First-principles data

r2SCAN molecular dynamics run on TiN(100) with each replaced N exchanged for 3 Cl, 2.8 per nm², starting from the bare surface, recoil ejection of Cl from the surface, kick along the outward normal to the Cl atom, which has 3 Cl-Ti bonds to the surface and lies 1.02 Å below the highest atom, 0.71 nm² cell at 0 K, one trajectory after a recoil of 5.088 eV (remark: the fragment may still share charge with the slab where its flight was stopped) finished: force pulling the Cl back (at 9.98 fs) = 1.73 eV/Å, force pulling the Cl back (at 21.4 fs) = 1.94 eV/Å, force pulling the Cl back (at 34.53 fs) = 1.60 eV/Å, force pulling the Cl back (at 47.16 fs) = 1.23 eV/Å, force pulling the Cl back (at 63.93 fs) = 0.78 eV/Å, force pulling the Cl back (at 83.58 fs) = 0.43 eV/Å